formula; space group; case; method; remark; result
Ni2Cu3Al3; Pn-3m; -; r2SCAN meta-GGA; -; magnetic moment 0.00 μB/atom
GdZr₆TaO₁₆; P1; -; r2SCAN meta-GGA; -; K_0 159 GPa
Lu₂Ni₂I; P6₃/mmc; face: (0 0 1); r²SCAN, with faces that a learned potential relaxed and DFT didn't; -; formation energy of a 5 nm nanoparticle from MLIP-relaxed slabs (no DFT relaxation) -0.514 eV/atom
FeIr₈; I4/mmm; -; r2SCAN meta-GGA; -; formation energy per atom -0.03 eV/atom
Li₁₇MnN₆; Pmm2; -; r2SCAN meta-GGA; the magnetic order is undecided; "largest atomic magnetic moment 3.54 Bohr magnetons; saturation magnetisation μ_0M_s 0.18 T; unsigned degree of spin polarisation at E_F 63 %; energy change from FM to the most stable non-FM ordering 1 meV per magnetic atom"
HfTa₃SiB₃O₁₆; P-4m2; -; HSE06 hybrid DFT; -; computed bandgap 4.80 eV
Sr3Al10Si2; I4/mmm; (118) surface; r2SCAN meta-GGA; -; surface energy σ 0.80 J/m2
TbInSe₂; R-3m; -; HSE06 hybrid DFT; 4f levels left out; computed bandgap 1.24 eV
MgGaBr₃; Pnma; neutral missing Ga atom (VGa), Ga-rich limit; r2SCAN meta-GGA; -; formation energy E_f 0.84 eV
GdBi₁₇Te₁₇Se₁₈S; P1; -; r²SCAN+rVV10; -; formation energy per atom -0.35 eV/atom
RuOsSi₂; P2₁; -; r2SCAN meta-GGA; -; formation energy per atom -0.53 eV/atom
gallium orthotantalate; Pbcn; (001) slab; r2SCAN meta-GGA; -; surface energy σ 1.06 J/m2
Ti₇TaAu₈; P4mm; -; r2SCAN meta-GGA; -; average volume per atom 16.9 Å^3/atom
AgZnAl; P-3m1; (10-13) slab; r2SCAN meta-GGA; -; electron work function 4.35 eV
Rb₂HgSe₂; C2/m; -; Slack's formula on r²SCAN+rVV10's elastic constants; -; Slack-model lattice thermal conductivity κ_L at 300 K 0.3 W/mK
MgNi2H3; I4/mmm; -; r2SCAN meta-GGA; -; magnetic moment 0.00 μB/atom